Q: What does MACE-MPA-0 (machine-learned potential) give for Al2Ga3InP6 (No. 156) (remark: without LO-TO splitting)?
A: The top zone-centre optical mode is 432 cm⁻¹.

Task: estimate the PET-OMAD-S (machine-learned potential) result for GeNbSi3W (No. 123) (remark: without LO-TO splitting).
Answer: top zone-centre optical mode 396 cm⁻¹